sublimation Cu2(C6H6F9O3P)4(O2CCF3)2(s) → Cu2(C6H6F9O3P)4(O2CCF3)2(g) (C6H6F9O3P has SMILES FC(F)(F)COP(OCC(F)(F)F)OCC(F)(F)F), molecular crystal, P21/c, Z = 2 (primitive cell), ordered model of the disordered structure | rev-vdW-DF2 (remark: this method missed its lab check on differences between like compounds; this functional's sublimation energies depend on the pseudopotentials) | static sublimation energy without vibrational contributions 225.5 kJ/mol | solid-to-gas enthalpy change at 298 K 219.7 kJ/mol | E(unrelaxed isolated molecule) − E(crystal per molecule) 281.8 kJ/mol | monomer relaxation energy E(optimized) − E(crystal geometry) -56.2 kJ/mol